Calculated properties

OH(a) → H(a) + O(a) on the (110) face of molybdenum precovered with oxygen at 10.7 atoms/nm² (surface cell area 1.12 nm²) was studied in RPBE//rev-vdW-DF2 (remark: not checked against measurements; the layer rearranges into a lower form than its reference; the layer has a lower arrangement that the search missed), where its ΔE_rxn (species adsorbed separately) equals -0.55 eV.
The reaction H* + H* → H2(g) (recombinative desorption) at facing atoms of two dimer rows (Si-H and Ge-H) on H-terminated Si(001)-(2×1) (2.36 nm² surface cell) was studied in RPBE//r²SCAN+rVV10 (remark: not checked against measurements), where its E_rxn to fully separated products equals 1.81 eV.
CH3NH* dissociation to CH2NH* + H* at the (111) surface of nickel was studied in rev-vdW-DF2 (remark: not checked against measurements), where its ΔE_rxn (species adsorbed separately) equals 0.05 eV.
the reaction Ru(CH3C(O)CC(CH3)O)(acac)2* → Ru(acac)2* + CH3C(O)CC(CH3)O* on Ru/Si-terminated CsCl-type RuSi(110) (acac: acetylacetonate) was studied in RPBE//rev-vdW-DF2 (remark: this method puts whole depositions too far uphill), where its ΔE_rxn (species adsorbed separately) equals -0.34 eV.
Within r²SCAN+rVV10//rev-vdW-DF2, the decomposition of adsorbed SiBr2I2 to adsorbed SiBr2I and adsorbed I on the silicon-terminated (10-11) face of hexagonal MoSi2 (remark: not checked against measurements; the surface itself rearranges) is found to have a ΔE_rxn (species adsorbed separately) of -1.63 eV.
the elementary step CHCHCCCH* → CHCHC* + CHC* on CoSi(100) with mixed Co/Si termination was studied in RPBE//rev-vdW-DF2 (remark: not checked against measurements), where its ΔE_rxn (species adsorbed separately) equals 0.61 eV.
H2(ads) → 2 H(ads) on Cu(111) was studied in optB88-vdW//rev-vdW-DF2 (remark: not checked against measurements), where its ΔE_rxn (species adsorbed separately) equals -0.27 eV.
The reaction O-H* + Hf(OtBu)4 → O-Hf(OtBu)3* + tBuOH (Hf(OtBu)4 = tetrakis(tert-butoxo)hafnium) at a full inhibitor layer of acetic acid (bound by AcOH + OH* → C2H3O2* + H2O; 3.4 per nm²), less one molecule per cell, on a-SiO2 slab with 4.1 surface OH per nm² (1.45 nm² supercell) was studied in HSE06-D3(BJ)//r²SCAN+rVV10 (remark: not checked against measurements; one patch of a glass that a learned potential made; the separated products may be too high; the slab has a lower form), where its reaction energy including product desorption, relative to the separated reactants equals -0.88 eV.
Ru(C2H4)Cl(CO)3(ads) → RuCl(CO)3(ads) + C2H4(ads) on Ru(0001) was studied in rev-vdW-DF2 (remark: this method puts whole depositions too far uphill; a ligand is bound by another atom than usual), where its ΔE_rxn (species adsorbed separately) equals -0.53 eV.
the dissociation of adsorbed AlCl into adsorbed Al and adsorbed Cl on Al/Ir-terminated IrAl(110) was studied in r²SCAN+rVV10//rev-vdW-DF2 (remark: this method puts whole depositions too far uphill), where its ΔE_rxn (species adsorbed separately) equals 1.14 eV.
the reaction CH3OH(a) → CH2OH(a) + H(a) on RhSi(011) in the MnP structure with Si termination (axes b < a < c) was studied in RPBE//rev-vdW-DF2 (remark: not checked against measurements), where its ΔE_rxn (species adsorbed separately) equals 0.21 eV.
Within RPBE//r²SCAN+rVV10, the etch step (*C)SiH3 + H(g) → *CH + SiH3(g) (H• breaking the last Si-C back bond, from the C side; once the site has reacted with 2 H2) on 4H-SiC(0001), with one H on each top Si atom (0.98 nm² cell) (remark: not checked against measurements; may include the relief of strain in an etched pit; on the hexagonally stacked one of this polytype's two terraces) is found to have an energy of reaction for infinitely separated reactants and products of -2.64 eV.
The reaction O-[C3H9Si]* + Hf(NMe2)4 → O-Hf(NMe2)3* + [C3H9Si]NMe2 (Hf(NMe2)4 = tetrakis(dimethylamido)hafnium) at a full inhibitor layer of (dimethylamino)trimethylsilane (bound by SiMe3(NMe2) + H* → SiC3H9* + C2H7N; 3.4 per nm²) on a-TiO2 slab with 4.1 surface OH per nm² (1.46 nm² supercell) was studied in rev-vdW-DF2//r²SCAN+rVV10 (remark: not checked against measurements; one patch of a glass that a learned potential made), where its ΔEr for forming the adsorbed products from the non-interacting reactants equals -0.04 eV and its reaction energy including product desorption, relative to the separated reactants equals -0.45 eV.
The reaction N-H* + Mo(NMe2)4 → N-Mo(NMe2)3* + HNMe2 (Mo(NMe2)4 = tetrakis(dimethylamido)molybdenum) on a-Si3N4 with an areal density of 4.3 per nm² for NH2 and 4.3 per nm² for NH (1.16 nm² supercell) was studied in optB88-vdW//r²SCAN+rVV10 (remark: not checked against measurements; its edge-sharing tetrahedra may be unusually reactive; one patch of a glass that a learned potential made; the slab has a lower form), where its reaction energy including product desorption, relative to the separated reactants equals -0.54 eV.
Within ωB97M-V//r²SCAN+rVV10, the etch step (*Si)SiHF2 → *SiF + SiHF(g) (SiHF leaving) on (111) surface of silicon with one H atop every top-layer Si atom (1.15 nm² surface cell) (remark: r2SCAN+rVV10 missed its lab check on desorption) is found to have a ΔE to the separated products of 2.62 eV.
Within optB88-vdW//rev-vdW-DF2, the elementary step CH3NH2* + * → CH2NH2* + H* on θ-CuAl2(001) with Al termination (remark: not checked against measurements) is found to have a ΔE_rxn (species adsorbed separately) of 0.20 eV.